formula, case, method, remark, "vertical transition level relative to the a-In₃GaZn₂O₈ valence band maximum, q = +1 → 0 [eV]", relaxation energy after the vertical transition from charge +1 to 0 [eV], "vertical transition level relative to the a-In₃GaZn₂O₈ valence band maximum, q = 0 → +1 [eV]", relaxation energy after the vertical transition from charge 0 to +1 [eV], "1D configuration coordinate offset ΔQ, charge states +1/0 [amu^½ Å]"
interstitial O near the interface of amorphous Al2O3 on amorphous In3GaZn2O8, "7.3 Å into the amorphous In3GaZn2O8 from interface 2, bonded to 1 In + 1 O + 1 Zn at charge +2, bonded to 2 In + 2 Zn at charge -2", hybrid DFT (HSE06), one site in one model; a metastable level; this method missed its lab check; includes rebonding, 2.47, 1.42, -0.10, 1.15, 7.8